DFT results

Formula & Space group & Case & Method & Remark & Result \\
\hline
FeRhO$_4$ & #44 & - & PBEsol & - & formation energy -1.1 eV per atom \\
C18H4Cl4As4S4 & P-1 & -3% uniaxial strain along [001] & r²SCAN+D4 & - & total energy per atom referenced to zero strain 1.238 meV atom⁻¹; σ (uniaxial, tension positive) -0.770 GPa \\
Cd$_3$Zn$_3$SeTe$_5$ & #10 & 4.5 GPa & PBEsol & - & average DOS within approximately ±0.4 eV of the Fermi level 0.362 states/eV per atom \\
Rh5Co & P-3m1 & +1% biaxial strain in the (0001) plane & rVV10 & - & mean atomic volume 14 A^3/atom \\
PdCo$_3$ & #194 & 120° spin structure & PBEsol & - & mean distance to the closest neighbouring atom 2.461 Å \\
Na2TlNbO4 & I-42m & +2% biaxial strain in the (110) plane, other dimensions held & PBEsol & - & calculated smallest direct gap 3.501 eV \\
Zr$_5$NbC$_5$ & #12 & under uniaxial strain of -0.75% in the [001] direction & HSEsol & - & calculated band gap 0.0 eV \\
Cr$_2$TaZrC$_4$ & #10 & - & vdW-DF2 & not the ground state & net spin moment 0.5 Bohr magnetons per atom \\
Zn$_4$O$_3$Te & #121 & - & MACE-MPA-0 (machine-learned potential) & - & formation energy -1.1 eV per atom \\
In$_4$Bi & #164 & - & PET-OMAD-S (machine-learned potential) & without LO-TO splitting & top zone-centre optical mode 108 cm^-1 \\
ordered W$_{0.5}$Mo$_{0.5}$IrRu$_2$ & #38 & - & PET-OMat-S (machine-learned potential) & - & formation energy -0.2 eV per atom \\
Ru4PdGa5 & P4/mmm & - & PET-MAD-S 1.6 (machine-learned potential) & - & mean atomic volume 14 A^3/atom \\
AgF$_2$H & #166 & - & PBEsol & - & ε$_s$ 7 \\
Nb$_4$Fe$_2$NiPtSn$_4$ & #82 & - & PBEsol & - & calculated smallest direct gap 0.825 eV \\
Mn$_5$Fe & #8 & -0.8% (100) biaxial strain & r2SCAN & - & longest Mn–X distance (X = first-shell neighbor) 2.477 Å; strain along the (100) plane normal 0.675 % \\
ZnNi$_2$Br$_6$ & #162 & - & rVV10 & - & incompressibility 28 GPa \\